Calculated properties

thermal ALD of NiSi from sequential Ni(CH₂CHCH₂)₂ and then SiH₄ pulses on mixed Ni/Si-terminated NiSi(010) (b < a < c axis setting), doses: 10 Pa for 2 s then 100 Pa for 10 s, with 5 s purges / a mean-field microkinetic model on RPBE//rev-vdW-DF2 (worse than guessing on published processes) (remark: this model missed its lab check; growth from the precursor alone may be false; the precursor already loosens a ligand as it lands; the model has no sink for the precursor's carbon, so any that stays limits growth; saturation is unsure, as dense layers rebuild the surface; self-limited growth, with solid SiC favoured) / net growth per cycle (GPC) of Ni at 100 °C 3.6 atoms/nm² / net growth per cycle (GPC) of Si at 100 °C 4.1 atoms/nm²